First-principles data

Crystal; Space group; Method; Remark; Result
Co5(TeO6)(TeO3)2; P3; r2SCAN+U+rVV10; the magnetic order is undecided; magnetic moment 0.15 μB per atom
Ba2ZrTiS6; Cm; r2SCAN+rVV10; -; volume 24.3 Å³ per atom